Y3SiS2 (P-3m1, #164) by DFT-r2SCAN → plasma frequency 3.89 eV, v_F,rms 6.65 ×10⁵ m/s, figure of merit ρ_0λ 22.0 ×10⁻¹⁶ Ω m², lowest plasma frequency ω_p 3.65 eV, Drude plasma energy (maximum over directions) 4.00 eV, ρλ product along the best axis 20.9 ×10⁻¹⁶ Ω m²
Sr2CuSi3 (Fmmm, #69) by DFT-r2SCAN → plasma frequency 1.68 eV, v_F,rms 4.46 ×10⁵ m/s, figure of merit ρ_0λ 78.7 ×10⁻¹⁶ Ω m², lowest plasma frequency ω_p 1.24 eV, Drude plasma energy (maximum over directions) 1.94 eV, ρλ product along the best axis 61.0 ×10⁻¹⁶ Ω m²
Hf2ZnIn (I4/mmm) by DFT-r2SCAN → plasma frequency 4.57 eV, v_F,rms 4.71 ×10⁵ m/s, figure of merit ρ_0λ 11.9 ×10⁻¹⁶ Ω m², lowest plasma frequency ω_p 3.55 eV, Drude plasma energy (maximum over directions) 5.00 eV, ρλ product along the best axis 9.87 ×10⁻¹⁶ Ω m²
Fe4Ni5Pt4 (I4/m) by DFT-r2SCAN → plasma frequency 4.66 eV, v_F,rms 4.72 ×10⁵ m/s, figure of merit ρ_0λ 14.4 ×10⁻¹⁶ Ω m², lowest plasma frequency ω_p 4.56 eV, Drude plasma energy (maximum over directions) 4.86 eV, ρλ product along the best axis 10.8 ×10⁻¹⁶ Ω m²
MgZr (Pmmn, #59) by DFT-r2SCAN → plasma frequency 2.72 eV, v_F,rms 3.06 ×10⁵ m/s, figure of merit ρ_0λ 22.1 ×10⁻¹⁶ Ω m², lowest plasma frequency ω_p 1.73 eV, Drude plasma energy (maximum over directions) 3.10 eV, ρλ product along the best axis 17.4 ×10⁻¹⁶ Ω m²
Cu4Au3 (I4/mmm, #139) by DFT-r2SCAN → plasma frequency 7.78 eV, v_F,rms 10.7 ×10⁵ m/s, figure of merit ρ_0λ 8.92 ×10⁻¹⁶ Ω m², lowest plasma frequency ω_p 7.48 eV, Drude plasma energy (maximum over directions) 7.92 eV, ρλ product along the best axis 8.52 ×10⁻¹⁶ Ω m²
Ca3IrIn (Fmmm, #69) by DFT-r2SCAN → plasma frequency 3.78 eV, v_F,rms 5.14 ×10⁵ m/s, figure of merit ρ_0λ 19.1 ×10⁻¹⁶ Ω m², lowest plasma frequency ω_p 2.89 eV, Drude plasma energy (maximum over directions) 5.08 eV, ρλ product along the best axis 12.0 ×10⁻¹⁶ Ω m²
Sc5PdCu4 (P4/mmm) by DFT-r2SCAN → plasma frequency 4.92 eV, v_F,rms 5.04 ×10⁵ m/s, figure of merit ρ_0λ 10.6 ×10⁻¹⁶ Ω m², lowest plasma frequency ω_p 4.01 eV, Drude plasma energy (maximum over directions) 5.32 eV, ρλ product along the best axis 9.10 ×10⁻¹⁶ Ω m²
Y2Rh12Ge7 (P-6, #174) by DFT-r2SCAN → plasma frequency 2.08 eV, v_F,rms 2.82 ×10⁵ m/s, figure of merit ρ_0λ 35.2 ×10⁻¹⁶ Ω m², lowest plasma frequency ω_p 1.51 eV, Drude plasma energy (maximum over directions) 2.90 eV, ρλ product along the best axis 19.8 ×10⁻¹⁶ Ω m²
ZrPd6Pt2 (C2/m, #12) by DFT-r2SCAN → plasma frequency 3.56 eV, v_F,rms 2.81 ×10⁵ m/s, figure of merit ρ_0λ 13.5 ×10⁻¹⁶ Ω m², lowest plasma frequency ω_p 3.21 eV, Drude plasma energy (maximum over directions) 3.98 eV, ρλ product along the best axis 11.4 ×10⁻¹⁶ Ω m²
Au6Zn5Sn (P2/m, #10) by DFT-r2SCAN → plasma frequency 7.08 eV, v_F,rms 11.1 ×10⁵ m/s, figure of merit ρ_0λ 11.5 ×10⁻¹⁶ Ω m², lowest plasma frequency ω_p 6.80 eV, Drude plasma energy (maximum over directions) 7.48 eV, ρλ product along the best axis 10.4 ×10⁻¹⁶ Ω m²
CoRhPd4 (C2/m, #12) by DFT-r2SCAN → plasma frequency 4.92 eV, v_F,rms 3.90 ×10⁵ m/s, figure of merit ρ_0λ 10.6 ×10⁻¹⁶ Ω m², lowest plasma frequency ω_p 4.37 eV, Drude plasma energy (maximum over directions) 5.78 eV, ρλ product along the best axis 6.99 ×10⁻¹⁶ Ω m²
BaMgGaSn2 (I-4m2, #119) by DFT-r2SCAN → plasma frequency 3.95 eV, v_F,rms 6.00 ×10⁵ m/s, figure of merit ρ_0λ 20.1 ×10⁻¹⁶ Ω m², lowest plasma frequency ω_p 3.25 eV, Drude plasma energy (maximum over directions) 5.08 eV, ρλ product along the best axis 12.3 ×10⁻¹⁶ Ω m²
SrY8 (Fmmm) by DFT-r2SCAN → plasma frequency 1.89 eV, v_F,rms 2.17 ×10⁵ m/s, figure of merit ρ_0λ 32.4 ×10⁻¹⁶ Ω m², lowest plasma frequency ω_p 1.56 eV, Drude plasma energy (maximum over directions) 2.37 eV, ρλ product along the best axis 22.4 ×10⁻¹⁶ Ω m²
NbV2Pd6 (C2/m, #12) by DFT-r2SCAN → plasma frequency 2.08 eV, v_F,rms 2.59 ×10⁵ m/s, figure of merit ρ_0λ 32.1 ×10⁻¹⁶ Ω m², lowest plasma frequency ω_p 1.39 eV, Drude plasma energy (maximum over directions) 2.47 eV, ρλ product along the best axis 23.3 ×10⁻¹⁶ Ω m²
Th6Si2PTe3 (C2/m, #12) by r²SCAN+rVV10 → plasma frequency 3.03 eV, v_F,rms 4.27 ×10⁵ m/s, figure of merit ρ_0λ 24.7 ×10⁻¹⁶ Ω m², lowest plasma frequency ω_p 1.79 eV, Drude plasma energy (maximum over directions) 3.54 eV, ρλ product along the best axis 19.2 ×10⁻¹⁶ Ω m²